Simulation summary

PBEsol on HSE06 geometries predicts that Al on In's site with added H (charge +3; 4.1 Å into the amorphous In2O3 from the interface; nearest its centre are O at 1.1 Å, Al at 1.6 Å and H at 1.6 Å) in a stack of amorphous In2O3 with an amorphous HfO2 overlayer (remark: atoms' shifts narrowly missed their lab check; one small model of the interface; includes a wider rearrangement of the stack) has a defect-induced initial-state ΔE_B(In 3d) for one atom at a distance of 3.9 Å from the defect center of 0.20 eV, a defect-induced initial-state ΔE_B(O 1s) for one atom at a distance of 4.1 Å from the defect center of 0.41 eV, a defect-induced initial-state ΔE_B(In 3d) for one atom at a distance of 4.1 Å from the defect center of 0.52 eV, a defect-induced initial-state ΔE_B(O 1s) for one atom at a distance of 4.3 Å from the defect center of -0.12 eV and a defect-induced initial-state ΔE_B(O 1s) for one atom at a distance of 4.5 Å from the defect center of 2.73 eV.